Simulation summary

Q: What does r2SCAN+rVV10 give for the reaction CH3* + H* → CH2* + H2(g) (elimination from an adsorbed fragment; the group's H leaves with the other site's H) at the two atoms of one dimer (Si-CH3 and Si-H) on otherwise H-saturated 3C-SiC(001)-2×1 slab (1.52 nm² cell)?
A: The R(H-H) in the transition-state geometry, new bond is 0.81 Å, the TS bond length of the C–H bond that is cleaved is 1.86 Å, the TS bond length of the Si–H bond that is cleaved is 2.32 Å and the minimum possible magnitude of the imaginary frequency at the saddle point is 657 cm^-1.

Task: estimate the r2SCAN+rVV10 result for the reaction N-H* + GeH4 → N-GeH3* + H2 (first ligand exchange) on β-Si3N4(0001) with respective NH2 and NH surface densities of 6.0 and 6.0 nm⁻² (1.50 nm² cell).
Answer: hydrogen-hydrogen distance at the transition state for the bond the reaction forms 1.44 Å, TS bond length of the new Ge-N bond 1.95 Å, TS bond length of the scissile N-H bond 1.08 Å, TS bond length of the scissile Ge-H bond 2.27 Å and lower limit on ν_i of the TS imaginary mode 541 cm^-1

Q: What does r2SCAN+rVV10 give for the reaction O-H* + O-GeH3* → (O)2GeH2* + H2 (later ligand exchange; following O-H* + Ge2H6 → O-GeH3* + GeH4; the grafted Ge is bonded to one O of the surface; GeH3 = germyl) on amorphous SiO2 with 4.1×10¹⁴ OH/cm² (1.45 nm² cell) (remark: one patch of a glass that a learned potential made)?
A: The R(H-H) in the transition-state geometry, new bond is 0.90 Å, the d(Ge–O) at the TS (bond formed) is 2.15 Å, the TS bond length of the O–H bond that is cleaved is 1.41 Å, the TS bond length of the Ge–H bond that is cleaved is 1.82 Å and the minimum possible magnitude of the imaginary frequency at the saddle point is 1011 cm^-1.

Task: estimate the r2SCAN+rVV10 result for the reaction H* + H* → H2(g) (recombinative desorption) at two bonded surface atoms (Ga-H and N-H) on otherwise bare GaN (10-10) face strained −1.5% parallel to the surface (1.28 nm² cell).
Answer: R(H-H) in the transition-state geometry, new bond 0.94 Å, TS bond length of the Ga–H bond that is cleaved 1.87 Å, TS bond length of the N–H bond that is cleaved 1.55 Å and minimum possible magnitude of the imaginary frequency at the saddle point 1223 cm^-1

Task: estimate the r2SCAN+rVV10 result for the reaction H* + H* → H2(g) (recombinative desorption) at two top atoms that face each other across a trough (In-H and N-H) on otherwise bare InN(10-10) (1.61 nm² cell).
Answer: R(H-H) in the transition-state geometry, new bond 0.83 Å, TS bond length of the In–H bond that is cleaved 2.22 Å, TS bond length of the N–H bond that is cleaved 1.73 Å and minimum possible magnitude of the imaginary frequency at the saddle point 286 cm^-1